First-principles data

We ran r2SCAN on Mn2Ta (#194) and found that its solar-weighted absorptance of a planar surface is 41 %, its light transmittance τ_v of a layer of thickness 10 nm under daylight illumination is 16 %, its −ε_1/ε_2 at 633 nm is 0.00, its reflectivity at 633 nm is 58 %, its mean imaginary relative permittivity ε″ due to interband transitions in the 800–2500 nm range is 43.7 and its spectrally averaged (700–1350 nm) volume-normalised absorption of a small nanosphere in water is 3.4 μm² per μm³.
We ran r2SCAN on IrMn3Hf2 (#166) and found that its solar-weighted absorptance of a planar surface is 43 %, its light transmittance τ_v of a layer of thickness 10 nm under daylight illumination is 20 %, its −ε_1/ε_2 at 633 nm is 0.00, its reflectivity at 633 nm is 54 %, its mean imaginary relative permittivity ε″ due to interband transitions in the 800–2500 nm range is 40.8 and its spectrally averaged (700–1350 nm) volume-normalised absorption of a small nanosphere in water is 4.5 μm² per μm³.
When Ga4Co3 (#229) is calculated with r2SCAN, the solar-weighted absorptance of a planar surface is 45 %, the light transmittance τ_v of a layer of thickness 10 nm under daylight illumination is 37 %, the −ε_1/ε_2 at 555 nm is 0.17 and the reflectivity at 555 nm is 49 %.
We ran r2SCAN on Ga4Co2Mn (#123) and found that its solar-weighted absorptance of a planar surface is 45 %, its light transmittance τ_v of a layer of thickness 10 nm under daylight illumination is 19 %, its −ε_1/ε_2 at 300 nm is 0.00 and its reflectivity at 300 nm is 41 %.
We ran r2SCAN on Ca3Y2Te2SeS2 (R3m) (wavelength: 633, thickness: 10) and found that its solar-weighted absorptance of a planar surface is 67 %, its light transmittance τ_v of a layer of thickness 10 nm under daylight illumination is 72 %, its width of the hyperbolic energy window is 0.28 eV and its polarization-dependent reflectance difference (633 nm) is 23 points.
We ran r²SCAN+D4 on TiSe2 (#166) (wavelength: 700, thickness: 10) and found that its solar-weighted absorptance of a planar surface is 60 %, its light transmittance τ_v of a layer of thickness 10 nm under daylight illumination is 62 %, its width of the hyperbolic energy window is 0.00 eV and its polarization-dependent reflectance difference (700 nm) is 36 points.
When Sn12AgPd11Mg9Li15 (#156) is calculated with r²SCAN+rVV10, the solar-weighted absorptance of a planar surface is 34 %, the light transmittance τ_v of a layer of thickness 10 nm under daylight illumination is 74 %, the −ε_1/ε_2 at 633 nm is 1.34, the reflectivity at 633 nm is 57 %, the polarization-dependent reflectance difference (633 nm) is 2 points and the CIELAB a* − b* is 57.
We ran r2SCAN on Li2BaY2Sc2Te6 (R-3m) and found that its solar-weighted absorptance of a planar surface is 61 %, its light transmittance τ_v of a layer of thickness 10 nm under daylight illumination is 83 %, its −ε_1/ε_2 at 633 nm is 0.00, its reflectivity at 633 nm is 17 %, its polarization-dependent reflectance difference (633 nm) is 16 points and its CIELAB a* − b* is 28.
When Fe4Ba3Li2As6 (#69) (wavelength: 5000, thickness: 10) is calculated with r2SCAN, the solar-weighted absorptance of a planar surface is 60 %, the light transmittance τ_v of a layer of thickness 10 nm under daylight illumination is 36 %, the width of the hyperbolic energy window is 0.00 eV and the polarization-dependent reflectance difference (5000 nm) is 0 points.
We ran r2SCAN on Ir2MgO6 (#150) and found that its solar-weighted absorptance of a planar surface is 56 %, its light transmittance τ_v of a layer of thickness 10 nm under daylight illumination is 59 %, its −ε_1/ε_2 at 633 nm is 0.03, its reflectivity at 633 nm is 34 %, its mean imaginary relative permittivity ε″ due to interband transitions in the 800–2500 nm range is 23.9 and its spectrally averaged (700–1350 nm) volume-normalised absorption of a small nanosphere in water is 13.9 μm² per μm³.
When ζ-Mn2N (#60) is calculated with r2SCAN, the solar-weighted absorptance of a planar surface is 50 %, the light transmittance τ_v of a layer of thickness 10 nm under daylight illumination is 31 %, the −ε_1/ε_2 at 633 nm is 0.00, the reflectivity at 633 nm is 46 %, the mean imaginary relative permittivity ε″ due to interband transitions in the 800–2500 nm range is 30.8 and the spectrally averaged (700–1350 nm) volume-normalised absorption of a small nanosphere in water is 6.4 μm² per μm³.
When AlCuAgBaSe4 (#82) (wavelength: 1064, thickness: 10) is calculated with r²SCAN+rVV10, the solar-weighted absorptance of a planar surface is 78 % and the light transmittance τ_v of a layer of thickness 10 nm under daylight illumination is 74 %.
We ran r²SCAN+D4 on TiSe5 (#42) and found that its solar-weighted absorptance of a planar surface is 52 %, its −ε_1/ε_2 at 633 nm is 0.15, its reflectivity at 633 nm is 50 % and its polarization-dependent reflectance difference (633 nm) is 36 points.
We ran r²SCAN+D4 on ZrTe2Se (#11) and found that its solar-weighted absorptance of a planar surface is 58 %, its −ε_1/ε_2 at 633 nm is 0.00, its reflectivity at 633 nm is 45 % and its polarization-dependent reflectance difference (633 nm) is 33 points.